AlB2 (Cmcm) by r2SCAN → bulk elastic modulus 172 GPa [experimental value: AlB2 (P6/mmm): bulk modulus 170 GPa]
orthorhombic Zn3In2As2Se2S (Imm2), start: r²SCAN, carriers: electrons by G₀W₀@r²SCAN → G0W0 electron effective mass along the lightest direction 0.10 mₑ, me* (G0W0, heaviest direction) 0.11 mₑ, G0W0 electron density-of-states effective mass 0.10 mₑ, assured electron DOS mass mde from one-shot GW 0.10 mₑ, G0W0 Fermi surface complexity factor for electrons 0.9, assured electron complexity factor (G0W0) 0.9